According to DFT (r2SCAN), tetragonal Pd14AgSb (space group #123) has a volume-normalized absorption cross section of a small nanosphere in water (400–700 nm) of 17 μm²/μm³ and a volume-normalized absorption cross section of a small nanosphere in water (700–1350 nm) of 3.6 μm²/μm³.
According to DFT (r2SCAN), monoclinic YPdAl11 (space group #12) has a volume-normalized absorption cross section of a small nanosphere in water (400–700 nm) of 7.4 μm²/μm³ and a volume-normalized absorption cross section of a small nanosphere in water (700–1350 nm) of 1.8 μm²/μm³.
According to DFT (r2SCAN), orthorhombic Mg2Pd2Zn (space group #71) has a volume-normalized absorption cross section of a small nanosphere in water (400–700 nm) of 24 μm²/μm³ and a volume-normalized absorption cross section of a small nanosphere in water (700–1350 nm) of 5.3 μm²/μm³.
According to DFT (r2SCAN), tetragonal Pt2CdZn (space group #123) has a volume-normalized absorption cross section of a small nanosphere in water (400–700 nm) of 21 μm²/μm³ and a volume-normalized absorption cross section of a small nanosphere in water (700–1350 nm) of 5.9 μm²/μm³.
At the DFT (r2SCAN) level, orthorhombic Sc2Mg3Al2 (space group #65) shows a volume-normalized absorption cross section of a small nanosphere in water (400–700 nm) of 18 μm²/μm³ and a volume-normalized absorption cross section of a small nanosphere in water (700–1350 nm) of 3.2 μm²/μm³.
At the DFT (r2SCAN) level, cubic HfZrMnRh (space group #216) shows a volume-normalized absorption cross section of a small nanosphere in water (400–700 nm) of 11 μm²/μm³ and a volume-normalized absorption cross section of a small nanosphere in water (700–1350 nm) of 4.3 μm²/μm³.
At the DFT (r2SCAN) level, hexagonal LuNi2Be3 (space group #191) shows a volume-normalized absorption cross section of a small nanosphere in water (400–700 nm) of 22 μm²/μm³ and a volume-normalized absorption cross section of a small nanosphere in water (700–1350 nm) of 4.5 μm²/μm³.
According to DFT (r2SCAN), tetragonal Ta2RuB2 (space group #127) has a volume-normalized absorption cross section of a small nanosphere in water (400–700 nm) of 12 μm²/μm³ and a volume-normalized absorption cross section of a small nanosphere in water (700–1350 nm) of 4.0 μm²/μm³.